Calculated properties

cubic OsAl in Pm-3m, cubic, substitutional gallium impurity at the aluminum site (Ga_Al) by RPBE on r2SCAN geometries (remark: not checked against measurements) => Ga impurity formation energy, referenced to bulk Ga and bulk Al 0.98 eV
zinc-blende GaAs in F-43m, interstitial Ta, charge +2, spin 3/2, about Td symmetry, nucleus: As with 4 Ga at 2.45 to 2.46 Å, 6.34 Å from the atom with the most spin, mean of 24 alike by PBEsol on HSE06 geometries => ⁷⁵As NQCC 6.62 MHz, spin-up minus spin-down electron count in the atom's Voronoi cell 0.005 electrons
Al2O3 on the As-terminated In0.5Ga0.5As(001) surface, As atom (bonded to 1 Ga at 2.42 Å, 1 Al at 2.57 Å and 1 In at 2.69 Å; 4.2 Å from the defect's centre; 0.6 Å into the In0.5Ga0.5As from the interface) at an As dangling bond (backed by one As, one Ga and one In) with O in place of the As (charge -2; 1.6 Å into the In0.5Ga0.5As from the interface) in a stack by HSE06 ΔSCF (remark: atoms' shifts narrowly missed their lab check; one small model of the interface; the alloy is an ordered stand-in; includes a wider rearrangement of the stack) => ΔBE(As 3d) vs. the interior average of defect-free In0.5Ga0.5As -1.02 eV
amorphous gallium-zinc oxide (2:1 Ga:Zn), Zn atom (neighbours O at 1.87, 1.94, 2.00 and 2.04 Å; nearest metal Ga at 3.04 Å), defect-free, quenched sample 6 by DFT (r2SCAN) (remark: not checked against measurements; a learned potential made the glass) => initial-state contribution to the Zn 1s binding energy shift from the average over Zn atoms in the defect-free film -0.21 eV